β-phase Si₃N₄(0001) with surface group densities of 6.0 nm⁻² (NH₂) and 6.0 nm⁻² (NH), reaction N-SiH2(NEt2)* + NH2 → N-SiH2(NH2)* + NEt2 (ligand's substitution by a radical; following N-H* + SiH2(NEt2)2 → N-SiH2(NEt2)* + HNEt2; the grafted Si is bonded to one NH of the surface), 1.50 nm² cell
functional: transition-state theory on r2SCAN+rVV10
remark: not checked against measurements
log10 r (r in s⁻¹ per free site), from the gas phase at 1 Torr and 100 °C: 2.1
log10 r (r in s⁻¹ per free site), from the gas phase at 1 Torr and 200 °C: 2.1
log10 r (r in s⁻¹ per free site), from the gas phase at 1 Torr and 300 °C: 2.0
log10 r (r in s⁻¹ per free site), from the gas phase at 1 Torr and 400 °C: 2.1
log10(k/s⁻¹) from the start of the reaction path at 100 °C: 8.0
log10(k/s⁻¹) from the start of the reaction path at 200 °C: 8.6

Bi on Zr's site in amorphous Zr41Si11N48, mean over sites
functional: r²SCAN
remark: a learned potential made the glass
QTAIM charge of Bi: 0.80 e
volume of the Bader basin of Bi: 23.8 Å³
magnetic moment of Bi: 0 μ_B
nearest-neighbour distance from Bi: 2.37 Å